Task: estimate the PBEsol on r2SCAN geometries result for vacancy-assisted Zr migration in rhodium aluminide (RhAl) (space group No. 221) (Rh-site species + V_Rh pair, chemical-potential range cut off by elemental precipitation or spontaneous vacancies, stability against other compounds not imposed) (remark: the same calculation in r2SCAN missed its lab check; may not be converged with the cell's size; an upper bound; diffusion in real samples may be far faster).
Answer: Rh-rich activation energy for diffusion via equilibrium vacancies 5.38 eV and Al-rich activation energy for diffusion via equilibrium vacancies 3.44 eV

Task: estimate the PW6B95-D3(BJ)//ωB97X-D3(BJ) result for the reactant complex of the gas-phase protolysis Pt(MeCp)(CH3)F2 + HF → Pt(MeCp)F3 + CH4 (singlet) (remark: not checked against measurements).
Answer: 298 K enthalpy referenced to the isolated reactants -63.8 kJ mol⁻¹

Task: estimate the HSE06-D3(BJ)//r2SCAN+rVV10 with a ωB97M-V cluster correction result for the reaction SiH3CH3(g) → SiH3* + CH3* (dissociative adsorption) at the two atoms of the upper terrace's last dimer (bare Si and bare Si) on 2×1-reconstructed Si(001) with rebonded SB steps, otherwise H-terminated (surface supercell of 4.73 nm²) (remark: not checked against measurements; a bare dimer is flat rather than buckled in some state).
Answer: adsorption energy before reaction (negative if bound) -0.42 eV and reaction energy ΔE, separated reactants → product -2.38 eV

Task: estimate the optB88-vdW//rev-vdW-DF2 result for the reaction Rh(acac)(CO)2* → Rh(CH3C(O)CHC(CH2)O)(CO)2* + H* on Rh(100) (acac: acetylacetonate) (remark: this method puts whole depositions too far uphill).
Answer: ΔEr (each adsorbed species calculated separately) -0.08 eV

Task: estimate the DD-r2SCAN result for interstitial Ru in 4H-SiC (space group P63mc) (net spin 1 μB at charge +1 and 0 μB at charge 0, in a metastable form at charge +1) (remark: one charge is never the lowest (negative U)).
Answer: E(1+/0) - E_VBM 1.67 eV and E_CBM - E(1+/0) 1.83 eV

Q: What does rev-vdW-DF2 give for the band of the symmetric Al-C stretch of CH3 bonded to Al (the lower in wavenumber of 2 such; one mode per cell) at the reacting site after the step O-SiMe3* + Al2Me6 → O-Al2Me5* + SiMe4 (earlier: SiMe3(NMe2) binds at O-H and loses NMe2 as HNMe2) on α-cristobalite SiO2(101) with a single-silanol density of 4.9 nm⁻² (simulation cell of 1.6 nm²) (remark: the product may have lower forms)?
A: The mean bond length ⟨r⟩ of the stretching bonds is 1.970 Å.

Q: What does PBEsol on rescaled r2SCAN geometries give for an extra O atom in amorphous W2N (mean over cells, without zero-point energy) (remark: not checked against measurements; a site's energy may be too low, if the glass itself settled; a cell of the glass isn't fully settled; a most stable site has a host atom moved to another place, and a lower one may have been missed; the glass itself settled at a site, which makes this unsure; a learned potential made the glass)?
A: The solution energy E_sol at the lowest-energy site (per atom, referenced to triplet O2 gas) is -3.46 eV.

Task: estimate the rev-vdW-DF2//r2SCAN+rVV10 result for the reaction Sn(NMe2)4 → Sn(NMe2)3* + NMe2* (dissociative adsorption) on pristine wurtzite ZnO(10-10) (surface supercell of 1.34 nm²) (remark: r2SCAN+rVV10 missed its lab check on barriers; a lower path may exist; charge probably enters the slab's conduction band, so it's sensitive to the k-mesh and method; crowded by its periodic images; the saddle may be that of another motion).
Answer: reverse barrier height Eb,rev 0.95 eV